formula & space group & system & method & remark & defect formation energy [eV] \\
\hline
Ti3NbRu3Co & Amm2 & neutral Ti vacancy (site 1 of 2), 32-atom cell, from the pure elements & DFT (PBEsol) & - & 2.98 \\
tetragonal TaV2Mn3 & P4/mmm & neutral antisite tantalum on the vanadium sublattice, 24-atom cell, chemical potentials of the pure elements & DFT (PBEsol) & - & 0.29 \\
Y3TiGa12 & P4/mmm & neutral Ga vacancy (site 3 of 5), 32-atom cell, from the pure elements & DFT (PBEsol) & - & 0.96 \\
rhombohedral Sc3Ti5N8 & R-3m & neutral vacancy on the nitrogen sublattice (next to 3 Sc and 3 Ti), 32-atom cell, chemical potentials of the pure elements & PET-OMat-S (machine-learned potential) & - & 3.52 \\
rhombohedral Ti3TaC2N2 & R-3m & neutral vacancy on the titanium sublattice (next to 6 N), 32-atom cell, chemical potentials of the pure elements & HSE06 hybrid DFT & doubtful: it includes the strain energy of another functional's geometry & 3.75 \\
tetragonal La4BiTe7 & P-4m2 & neutral vacancy on the tellurium sublattice (site 5 of 5), 24-atom cell, chemical potentials of the pure elements & DFT (PBEsol) & - & 3.45 \\
SbP5 & Cm & neutral P vacancy (site 2 of 5), 60-atom cell, Sb-rich & rVV10 & - & 1.25 \\
CaCoPdGe2 & I-4m2 & neutral Co vacancy, 25-atom cell, from the pure elements & HSE06 hybrid DFT & doubtful: it includes the strain energy of another functional's geometry & 1.18 \\